DFT results

With GGA-PBEsol, we obtain for HfO2 in the monoclinic P21/c phase, Al substituting on 12.5% of cation sites and F on 6.25% of anion sites (stress-free, one quasi-random Hf28Al4O60F4 cell) (remark: not checked against measurements) an ε∞ (mean) of 4.65. Calculations on polar orthorhombic (Pca21) Hf0.5Zr0.5O2 with Te on 12.5% of the cation sites (stress-free, one quasi-random Hf14Zr14Te4O64 cell) with HSE (remark: not checked against measurements) yield an ε∞ (mean) of 4.78. Calculations on yttrium- and gallium-doped Pca2_1 ZrO2 with the two dopants on 6.25% and 6.25% of the cation sites respectively and 3.12% of the O sites vacant for charge compensation (stress-free, one quasi-random Zr28Y2Ga2O62 cell) with HSE (remark: not checked against measurements; the polar phase is strongly distorted) yield an ε∞ (mean) of 4.53. With r2SCAN+rVV10, we obtain for ZrO2 with vanadium on 12.5% of its cation sites and charge-compensating vacancies on 3.12% of its cation sites, in the polar orthorhombic Pca2_1 phase (stress-free, one quasi-random Zr27V4O64 cell) (remark: not checked against measurements) an ε∞ (mean) of 5.26.